Computed values

| formula | space group | system | theory | remark | result |
|---|---|---|---|---|---|
| NiSi2 | Fm-3m | randomly placed Cu atoms on Si sites, 5.8 per 100 lattice sites, or 9% of the Si sites, atoms at rest, averaged over directions | r2SCAN + Kubo-Greenwood on PBEsol geometries | over 15% unsure, as the sampled cells differ | residual resistivity 36.3 μΩ cm; residual resistivity per defect concentration 6.3 μΩ cm per % of sites |
| Si dangling bond (backed by three N) with the Si replaced by Al, near the interface of Si₃N₄ on the polar faces of Al₀.₂₅Ga₀.₇₅N | - | interface 2, Al₀.₂₅Ga₀.₇₅N (0001̄) (N face)/amorphous Si₃N₄, d = 1.0 Å into the Si₃N₄ | HSE06 | one site in one model; shallow levels aren't counted | stable charge across the gap of Al0.25Ga0.75N 0.00 e |
| 2×1-reconstructed Ge(001), otherwise Cl-terminated | - | reaction Si3H8(g) → SiH(SiH3)2* + H* (dissociative adsorption) at the two atoms of one dimer (bare Ge and bare Ge), 2.56 nm² supercell | transition-state theory on HSE06-D3(BJ)//r2SCAN+rVV10 | r2SCAN+rVV10 missed its lab check on barriers | log10 of the rate of crossing the barrier in s⁻¹ (from the gas at 1 Torr, per free site, 300 °C) 4.4; log10 of the rate of crossing the barrier in s⁻¹ (from the gas at 1 Torr, per free site, 400 °C) 3.8; log10 of the rate of crossing the barrier in s⁻¹ (from the gas at 1 Torr, per free site, 500 °C) 3.4; log10 of the rate constant of crossing the barrier in s⁻¹ (from the adsorbed state, 300 °C) 7.9; log10 of the rate constant of crossing the barrier in s⁻¹ (from the adsorbed state, 400 °C) 8.6; log10 of the rate constant of crossing the barrier in s⁻¹ (from the adsorbed state, 500 °C) 9.2 |
| gas-phase dissociative ionization e⁻ + Nb(SiMe3)F4 → NbF4⁺ + SiMe3 + 2 e⁻ | - | - | B2GP-PLYP-D3(BJ)//ωB97X-D3(BJ) | not checked against measurements | thermochemical threshold energy at 0 K 10.27 eV |
| interstitial N at the coincidence interface of Al3Sc(111) with N-terminated wurtzite AlN(000-1) | - | A = 1.16 nm² per solute, coincidence lattice of 4:13 surface meshes, azimuthal rotation 13.9°, AlN strained by 3.2% and 3.2% | PBEsol | the same calculation in r2SCAN missed its lab check; an idealized interface, with no sites tried inside the AlN; the fracture surfaces are metastable; the conductor would break within itself first; includes a transfer of charge that parted faces wouldn't have | Rice-Wang change in the work of separation per solute atom (negative if embrittling) (solute on the AlN fracture surface) 1.24 eV |
| corundum (Al₂O₃) | - | La on the Al site complexed with Y on the Al site, charge -1, spin 1/2, about C1 symmetry, nucleus: Al with 6 O at 1.83 to 2.01 Å, 2.98 Å from the atom with the most spin | r2SCAN on HSE06 geometries | - | quadrupole coupling eQVzz/h of ²⁷Al -4.26 MHz; net spin on the atom (in its Voronoi cell) 0.003 electrons |
| clean (110) surface of tungsten | - | C atom (bonded to H and 2 C, and to W of the surface; C-C 1.49 to 1.50 Å, C-surface W 2.36 Å) of intact adsorbed RuCp2, surface concentration Γ = 0.88 nm⁻² | RPBE ΔSCF on r2SCAN+rVV10 geometries | not checked against measurements; partly dissociated, with a bond stretched by over 18% | core-level C 1s binding-energy shift (relative to C bonded to H, 2 C and Ru in gaseous RuCp2, after adding the adsorbate-free surface's work function) -1.02 eV |
| VAl₃ | I4/mmm | D0₂₂, shear (001)/[010], all other stress components relaxed | r²SCAN | this method missed its lab check; in r2SCAN an instability sets in before the peak | ideal shear strength (first peak of the true stress) 19.8 GPa; ratio of the ideal strength to the shear modulus 0.170 |
| a single Co adatom on two layers of pseudomorphic W on Ta(110) | - | - | r2SCAN+rVV10 | the added element's arrangement is assumed | distance to the nearest W atom (at its lowest site) 2.40 Å; height above the clean surface's outermost atom (at its lowest site) 1.69 Å; Bader charge (at its lowest site) -0.27 e; magnitude of its Hirshfeld spin moment (at its lowest site) 1.94 μB |
| 4H-SiC | - | Mg on the Si site complexed with F at an interstitial site, 4H polytype, charge +1, spin 1, on the quasi-cubic site of Si, about Cs symmetry, nucleus: F with 1 C at 1.45 Å and 1 Mg at 1.78 Å, part of the defect, 2.53 Å from the atom with the most spin | r2SCAN on HSE06 geometries | in a test radical the isotropic part was over 25% off the all-electron value | isotropic ¹⁹F hyperfine coupling a 49.8 MHz; axial ¹⁹F hyperfine coupling b (A∥ = a + 2b) 21.2 MHz |
| Si₃H₈* → SiH₃SiHSiH₃* + H* on the Si-terminated Mo₃Si(110) surface with 3.7 N(CH₃)₂/nm² preadsorbed | - | supercell area of 1.35 nm² | rev-vdW-DF2 | this method missed its lab check on clean surfaces' barriers; the layer rearranges into a higher form than its reference, and a lower one may exist; the search may have missed a lower arrangement of the layer | energy of the transition state relative to the gas-phase reactant -1.43 eV; energy of the transition state less that on the clean surface, both relative to the gas 0.30 eV |
| wurtzite GaN | - | Mg on the Ga site complexed with Mn on the Ga site, Cs-symmetric defect, net charge -1 | PBEsol at r2SCAN's lattice | - | mean distance from Mg to 4 N neighbours (for the defect's Mg) 2.055 Å |
| amorphous phase of In-Ga-Zn-O with 2:1:3 cation stoichiometry | - | O atom (bonded to 3 In and 1 Zn at 2.02 to 2.23 Å), melt-quench model no. 7, without defects | LAK on r2SCAN geometries | such values missed their lab check; a learned potential made the glass | quadrupole coupling C_Q of ¹⁷O 2.00 MHz |
| In₂O₃ with an amorphous structure | - | O atom (bonded to 4 In at 2.12 to 2.45 Å), melt-quench model no. 5, without defects | LAK on r2SCAN geometries | such values missed their lab check; a learned potential made the glass | quadrupole coupling C_Q of ¹⁷O -2.91 MHz |
| a-InGaO (In:Ga = 3:1) | - | O atom (bonded to 3 In; to 3 In and 1 Ga without the defect; 2.95 Å from the defect) at an O vacancy holding one H (charge +1; as H on metal; the missing O was bonded to 4 In; nearest metals In at 2.2 Å, In at 2.4 Å, In at 2.6 Å, In at 2.7 Å and Ga at 2.9 Å) | LAK on r2SCAN geometries | such values missed their lab check; a learned potential made the glass | quadrupole coupling C_Q of ¹⁷O -2.87 MHz |
| gaseous La(NHMe)3 | - | name: tris(methylamido)lanthanum | binary-encounter-Bethe (BEB) theory on Hartree-Fock orbitals with an ωB97M-V threshold | not checked against measurements | electron-impact ionization rate coefficient (Maxwellian electrons, kT = 2 eV) 1.1e-15 m³/s; electron-impact ionization rate coefficient (Maxwellian electrons, kT = 3 eV) 6.5e-15 m³/s; electron-impact ionization rate coefficient (Maxwellian electrons, kT = 5 eV) 3.5e-14 m³/s; electron-impact ionization rate coefficient (Maxwellian electrons, kT = 10 eV) 1.6e-13 m³/s |
| amorphous SiO₂ surface model (OH coverage = 4.1 nm⁻²) | - | band of the O-H stretch of hydrogen-bonded OH bonded to Si (one mode per cell) at the reacting site before the step O-H* + O-HfBr3* → (O)2HfBr2* + HBr (earlier: HfBr4 binds at O-H and loses Br as HBr), 1.5 nm² surface cell | r2SCAN+rVV10 | one small patch, and a learned potential made the glass | mean length of the stretching bonds 0.975 Å; Cartesian force constant between the bond's two atoms (along the bond) 43.3 eV/Å²; hydrogen-bond length from H to O 1.83 Å |
| N on O's site with added H near the interface of amorphous Al2O3 on amorphous InGaZnO4 | - | 2.7 Å into the amorphous InGaZnO4 from interface 2 | HSE06 | one site in one model | net spin moment (charge state +4) 0.00 μB |
| bare β-Si₃N₄ (0001) surface | - | surface Si atom (bonded to H and 3 N; 0.3 Å below the adsorbate-free surface's top heavy atom) beside reacted SiH2(NEt2)2 (split into C8H21N2Si (on N and Si) and H (on Si)), surface concentration Γ = 0.67 nm⁻² | PBEsol ΔSCF on r2SCAN+rVV10 geometries | its lab check passed, but had no case like this; the surface is metastable, as it has a lower form; other products may be lower | core-level Si 2p3/2 binding energy (from the vacuum level of the adsorbate-free surface, calibrated to one measured line) 106.90 eV; core-level Si 2p3/2 binding-energy shift (relative to the substrate's own line) 0.17 eV |
| XeF2 adsorbed on a free monolayer of WS2 | - | coverage 0.72 per nm², intact | r2SCAN+rVV10 | - | deformation energy of the surface 0.00 eV; deformation energy of the adsorbate 0.00 eV; interaction energy of the deformed adsorbate and surface -0.27 eV; nonlocal dispersion term of the adsorption energy -0.19 eV; zero-point energy change on adsorption 0.01 eV; highest harmonic wavenumber of the adsorbate 537 cm-1 |
| CH₂CH(O)CCH_ads on iridium (100) | - | - | rev-vdW-DF2 | this method missed its lab check | formation energy (against CH4(g), H2O(g) and H2(g)) 3.47 eV |
| an extra Mo atom in amorphous GeSe | - | charge +6, Fermi level at mid-gap, mean over cells' lowest sites | r²SCAN | not checked against measurements; a learned potential made the glass; an electronic state is unsure | solution energy (against bulk Mo) 3.63 eV; solution energy (against a free Mo atom) -1.98 eV |
| Ru(0001), with a full layer of H in fcc hollows | - | surface Ru atom (bonded to H and 12 Ru; 2.1 Å below the adsorbate-free surface's top heavy atom; one of 3 alike) beside intact adsorbed SiH3(NEt2), coverage 0.99 per nm² | r2SCAN+rVV10 | - | bond length Ru-H 2.01 Å; shortest bond length Ru-Ru 2.61 Å; longest bond length Ru-Ru 2.83 Å |
| a-InGaO (In:Ga = 2:1) | - | In atom (bonded to 5 O; to 6 O without the defect; 1.80 Å from the defect) at an O vacancy (charge +2; the missing O was bonded to 4 In; nearest metals In at 1.8 Å, In at 2.3 Å, In at 2.5 Å, In at 2.8 Å and Ga at 3.5 Å) | r²SCAN | not checked against measurements; a learned potential made the glass; includes a lasting rearrangement of the glass; without the cell's charged background, about 0.2 eV higher per unit of positive charge; with the core hole its sign may differ | initial-state In 1s binding-energy shift (relative to its element's mean in the defect-free film) 0.77 eV; initial-state In 1s binding-energy shift (relative to the same atom without the defect) 0.27 eV |
| H interstitial in amorphous In-Ga-Mg-O (In:Ga:Mg = 1:1:1) | - | charge -1, hydroxyl O bonded to Mg at 2.05 Å and In at 2.11 and 2.36 Å, next O at 1.64 Å from H | r²SCAN | a learned potential made the glass; this method's wavenumbers just missed their lab check | harmonic O-H stretch wavenumber 3101 cm-1; O-H bond length 0.995 Å; Bader charge of H 0.62 e |
| B on Si's site with added H near the interface of HfO2 on Si(001) | - | 8.6 Å into the Si from interface 1, the upper (001) face of Si against HfO2 | TASK | one site in one model; one charge is only metastable; the same calculation in HSE06 missed its lab check | transition level above valence band of Si (0/-1) 1.20 eV |
| interface-adjacent O vacancy for o-HfO₂(100) on a-SiO₂ | - | interface 1, 1.8 Å deep in orthorhombic HfO₂, Hf coordination 3 | r²SCAN | one site in one model; the defect moves or rebonds away from this site; the same calculation in HSE06 missed its lab check | transition level above valence band of orthorhombic HfO2 (+2/0) 4.20 eV |
| amorphous-phase SnO₂ | - | reaction Sn-O + CH3OH → Sn-OCH3 + H-O of one molecule with one Sn-O bond, lowest obtained in a survey of bonds of the same type | PBE0-D3(BJ) on r2SCAN+rVV10 geometries | the same calculation in r2SCAN+rVV10 missed its lab check on reaction energies; a learned potential made the glass; the search is unsure in glasses with a metal | reaction energy (from the free gas and the empty glass, negative if favourable) 0.20 eV |
| reconstructed clean m-HfO₂(001) surface, subsequently with S substituted for O at 0.9 nm⁻² | - | recoil ejection of Hf from the surface, surface-normal outward recoil, Hf with 5 Hf-O / 1 Hf-S bonds to the surface, 0.88 Å below the topmost atom, lateral cell 1.06 nm², 0 K | r²SCAN | on a coarse k-mesh that may miss the band edges | theoretical band gap of the slab (before the kick) 3.65 eV |
| a Si dangling bond (backed by one Ge, one O and one Si) near the interface of HfO2/SiO2 on Si0.5Ge0.5(001) strained to Si | - | 0.4 Å into the Si0.5Ge0.5 from interface 4, the lower (001) face of Si0.5Ge0.5 against SiO2, total charge 0, reaction: Si-H + H2O → Si-OH + H2 | RPBE + transition-state theory with a kT/h prefactor | one path at one site in one model; not checked against measurements | log10 of the zero-point-corrected forward rate per second (at 125 °C) -13.4; log10 of the zero-point-corrected forward rate per second (at 400 °C) -2.4 |
| HfO₂:In (Pca2₁, 6.25% cation-site substitution, 1.56% of O sites vacant for charge balance) | - | biaxially strained (+2%) (111) film, single Hf₃₀In₂O₆₃ SQS, coherent polarization reversal, O-crossing path through Pbcm (cation planes traversed) | LDA | the same calculation in r2SCAN+rVV10 missed its lab check; real films switch at far lower fields | intrinsic coercive field from the path's steepest slope (forward) 20.0 MV/cm; intrinsic coercive field from the path's steepest slope (backward) 21.1 MV/cm |
| SnF4(001) | - | reaction Sn* + 4 F* + 2 Zn(C2H5)2(g) → Sn vacancy + SnF2(C2H5)2(g) + 2 ZnF(C2H5)(g) at a top Sn atom (originally bonded to 6 F), 1.65 nm² cell | ωB97M-V//r2SCAN+rVV10 | r2SCAN+rVV10 missed its lab check on which materials etch | overall reaction energy per atom removed 2.70 eV |